{"formula": "ordered NaMgAs0.5Sb0.5", "sg": "P4mm", "xc": "optPBE-vdW", "hole effective mass (harmonic mean over directions) [m0]": 0.455, "VRH shear modulus G [GPa]": 18.40, "VRH Young's modulus [GPa]": 46.01, "C11 [GPa]": 69.59, "C12 [GPa]": 6.09}
{"formula": "CsCdAs", "sg": "P4/nmm", "xc": "DFT-r2SCAN", "hole effective mass (harmonic mean over directions) [m0]": 0.457}
{"formula": "scandium bismuth oxide (ScBiO4)", "sg": "P2/c", "xc": "DFT-r2SCAN", "remark": "doubtful", "hole effective mass (harmonic mean over directions) [m0]": 2.276}
{"formula": "BaRaCaSO6", "sg": "F-43m", "xc": "DFT-PBEsol", "remark": "doubtful", "hole effective mass (harmonic mean over directions) [m0]": 2.202}
{"formula": "ordered Ba0.5Ca0.5HfO3", "sg": "Imm2", "xc": "DFT-r2SCAN", "remark": "doubtful", "hole effective mass (harmonic mean over directions) [m0]": 0.954}
{"formula": "RbNa2P", "sg": "Pmmn", "xc": "DFT-r2SCAN", "remark": "doubtful", "hole effective mass (harmonic mean over directions) [m0]": 1.289}
{"formula": "MgNb2O2F8", "sg": "C2/m", "xc": "r2SCAN+D3(BJ)", "remark": "doubtful", "hole effective mass (harmonic mean over directions) [m0]": 5.638}
{"formula": "Cd5SSe4", "sg": "I-4", "xc": "HISS", "hole effective mass (harmonic mean over directions) [m0]": 0.307, "ω_max(Γ) of the simulation cell [cm⁻¹]": 270.6}
{"formula": "CdIn2SiAs4", "sg": "I-42m", "xc": "DFT-r2SCAN", "hole effective mass (harmonic mean over directions) [m0]": 0.122}
{"formula": "MgSrNF", "sg": "R3m", "xc": "DFT-r2SCAN", "hole effective mass (harmonic mean over directions) [m0]": 1.150}
{"formula": "NaInSiO4", "sg": "I-4", "xc": "DFT-r2SCAN", "remark": "doubtful", "hole effective mass (harmonic mean over directions) [m0]": 5.184}
{"formula": "Ag4BrCl3", "sg": "Amm2", "xc": "DFT (LDA)", "hole effective mass (harmonic mean over directions) [m0]": 0.497}